According to vdW-DF-cx, a (0001) film of Mn3Ir (about 8 Å thick) has a work function of 4.91 eV.

At the DFT (r2SCAN) level, Ir2 Ni3 Pd1 Si3 [Amm2] shows a density of states within about 0.4 eV of the Fermi level of 0.446 states/eV per atom and an energy of mixing from PdNiSi and IrNiSi in the P-62m structure of -7.380 meV/atom.

According to DFT (PBEsol), ordered AlP₀.₆As₀.₄ [Imm2] has a longitudinal speed of sound in a polycrystal of 6.862 km/s, a transverse speed of sound in a polycrystal of 3.845 km/s and an elastic Debye temperature of 458.5 K.

According to DFT (PBE), Ge1 N2 O1 Si1 [Cc] has a lattice constant a of 9.211 Å, a lattice constant b of 5.689 Å, a lattice constant c of 5.030 Å, a density of 3.647 g/cm³, a mean distance to the nearest neighbour of 1.707 Å and a β of the conventional cell of 90.71 °.

At the PBE+D3 level, Ag3Cu3Sn2 [Pmm2] shows a density of states within about 0.4 eV of the Fermi level of 0.266 states/eV per atom.

According to SevenNet-0 (machine-learned potential), the C1 Nb1 V1 (010) surface [P2₁/m] (7.5 Å thick) has a surface energy of 2.69 J/m2.

At the DFT-LDA level, Ni6CuAgAl8 [Cmmm] shows an energy of formation of -0.55 eV/atom.

At the DFT (r2SCAN) level, a neutral vacant Cd site (site 4 of 5) in ordered CdS₀.₂Te₀.₈ [Cm] (30-atom supercell) shows a mean outward shift of the defect site's first shell of neighbours of -0.257 Å and a largest shift of a host atom of 0.263 Å.

According to PBE+D3(BJ), Mo2Se3Te [Pmc21] has a volume of 20.9 Å³/atom.

At the WC level, the (0001) surface of Fe3Sn [P63/mmc] (6.4 Å film) shows a work function of 4.45 eV.

According to DFT (r2SCAN), a neutral vacant S site in a sheet of stannic sulfide (36-atom supercell) has an ionization energy of 6.00 eV.

According to vdW-DF-cx, a neutral Se vacancy (6-fold site) in rhombohedral Sb2Se3 [R-3m] (35-atom cell) (remark: doubtful) has a net spin moment of the cell of 0.002 μB.

At the DFT (PBEsol) level, ordered In₀.₇₅Ga₀.₂₅N [Cm] shows a volume of 14.3 Å³/atom.

At the PBE+D3(BJ) level, Si substituting for Ga (site 2 of 3) in InGa3Se4 [P3m1] (1 in 12) shows a substitution energy of 1.64 eV.

According to PBE+D3(BJ), a neutral Cd-on-S antisite in CdZnSSe [P3m1] (36-atom cell, from the pure elements) (remark: doubtful: it includes the strain energy of another functional's geometry) has a defect formation energy of 4.14 eV.

At the DFT (r2SCAN) level, In1 N1 Ti1 Zr1 [P6̄m2] shows a density of states within about 0.2 eV of the Fermi level of 0.493 states/eV per atom.